Calculated properties

Pt4W (space group I4/m) by vdW-DF-C09 (remark: doubtful: it includes the strain energy of another functional's geometry) -> enthalpy of formation -0.29 eV/atom
HfVSe4 (space group P-3m1), 2 + 2 superlattice by rev-vdW-DF2 -> net magnetization 0.18 Bohr magnetons per atom